Simulation summary

compound & case & theory & remark & molecular E_ads, negative for exothermic adsorption [eV] \\
\hline
a-Si₃N₄ with an areal density of 4.3 per nm² for NH₂ and 4.3 per nm² for NH & diethyl sulfide adsorbed, surface cell area 1.16 nm² & rev-vdW-DF2//r2SCAN+rVV10 & not checked against measurements; one patch of a glass that a learned potential made; the slab has a lower form & -0.59 \\
a-SiO₂ (4.1 OH/nm²) & (3-aminopropyl)triethoxysilane adsorbed, surface cell area 1.45 nm² & rev-vdW-DF2//r2SCAN+rVV10 & not checked against measurements; one patch of a glass that a learned potential made; the slab has a lower form & -1.67 \\
a-Al₂O₃ (7.2 OH/nm²) & MoCl5 adsorbed on a full inhibitor layer of trichloro(propyl)silane (bound by Si(nPr)Cl3 + H* → SiC3H7Cl2* + HCl; 2.7 per nm²), less one molecule per cell,, surface cell area 1.11 nm² & r2SCAN+rVV10 & not checked against measurements; one patch of a glass that a learned potential made; the slab has a lower form & -1.38 \\
a-TiO₂ (4.1 OH/nm²) & TiCl4 adsorbed on a full inhibitor layer of aniline (bound by aniline + OH* → C6H6N* + H2O; 2.7 per nm²), surface cell area 1.46 nm² & optB88-vdW//r2SCAN+rVV10 & not checked against measurements; one patch of a glass that a learned potential made & -1.92 \\
chlorinated monoclinic HfO2(-111), with 2.3 terminal Cl and 6.9 bridging Cl per nm² & bis(ethylcyclopentadienyl)ruthenium adsorbed, 1.31 nm² cell & HSE06-D3(BJ)//r2SCAN+rVV10 & not checked against measurements; includes the strain of a crowded layer & -0.86 \\
clean (110) facet of W & MoCl5 adsorbed on a full inhibitor layer of acetic acid (bound by AcOH → C2H3O2* + ½ H2; 7.4 per nm²), less one molecule per cell,, surface cell area 1.48 nm² & optB88-vdW//r2SCAN+rVV10 & not checked against measurements; the adsorbed precursor is ionized, so this holds only at about one per cell & -1.88 \\
AlN(0001), with NH2 on three in four of the top Al atoms and NH3 on the rest, carrying the product of Mo(CO)6 → Mo(CO)5* + CO & H2 adsorbed, surface cell area 1.00 nm² & optB88-vdW//r2SCAN+rVV10 & not checked against measurements; the polar slab has an unscreened field & -0.12 \\
clean (110) facet of Mo & MoO2Cl2 adsorbed on a full inhibitor layer of HCOOH (bound by HCOOH → CHO2* + ½ H2; 7.2 per nm²), less one molecule per cell,, surface cell area 1.54 nm² & r2SCAN+rVV10 & not checked against measurements & -2.23 \\
clean (111) facet of Cu & MoO2Cl2 adsorbed on a full inhibitor layer of ethanol (bound by EtOH → C2H5O* + ½ H2; 4.7 per nm²), less one molecule per cell,, surface cell area 1.48 nm² & optB88-vdW//r2SCAN+rVV10 & not checked against measurements; a better pose may have been missed; the inhibitors move aside, over an unknown barrier & -1.40 \\
H-terminated Si(100)-(2×1), one H per surface dimer atom & Ge2H6 adsorbed, surface cell area 1.18 nm² & rev-vdW-DF2//r2SCAN+rVV10 & not checked against measurements & -0.35 \\
pristine (100) surface of TiN & N,N-dimethylaniline adsorbed, surface cell area 1.16 nm² & RPBE//r2SCAN+rVV10 & not checked against measurements & 0.58 \\
H/Si₀.₅Ge₀.₅(100)-(2×1) (two H per dimer, one on each atom) & tetrakis(dimethylamido)hafnium adsorbed, surface cell area 1.22 nm² & optB88-vdW//r2SCAN+rVV10 & not checked against measurements; one random arrangement of the alloy & -0.87 \\